| compound | symmetry | functional | result |
|---|---|---|---|
| InFeO | #123 | HSE06 | calculated band gap 0.0 eV |
| Au$_2$Rb$_6$OF | #166 | r²SCAN+rVV10 | Drude plasma frequency 1.56 eV; r.m.s. Fermi speed 2.75 ×10⁵ m/s; product of electrical resistivity ρ and carrier mean free path λ 60.3 ×10⁻¹⁶ Ω m²; minimum unscreened plasma frequency 0.97 eV; ω$_p$,max 1.78 eV; product of resistivity and electron mean free path along the most favourable axis 48.7 ×10⁻¹⁶ Ω m² |
| AuRuLa$_2$N | #123 | r2SCAN | second-order elastic constant C$_{11}$ 163 GPa; second-order elastic constant C$_{12}$ 58.6 GPa; second-order elastic constant C$_{13}$ 65.6 GPa; second-order elastic constant C$_{33}$ 338 GPa; second-order elastic constant C$_{44}$ 24.3 GPa; second-order elastic constant C$_{66}$ 31.1 GPa |
| NpLaLiO$_5$ | #15 | HSE06 | calculated band gap 3.8 eV |